Simulation summary

Within SCAN, ScBi₂FeO₆ in R3 (+1.5% uniaxial strain along [0001], other dimensions held) (remark: not the ground state) is found to have a magnetic moment of 0.50 μB/atom. NaLaVO₄ in I4mm (+3.6% shear strain between [001] and [100]) was studied in DFT-LDA, where its magnetic moment equals 0.11 μB/atom. Within r²SCAN, MoSbF in P6̄m2 is found to have a magnetic moment of 0.34 μB/atom. MnZnGeO4 in Pnma was studied in PBE+U, where its magnetic moment equals 0.00 μB/atom.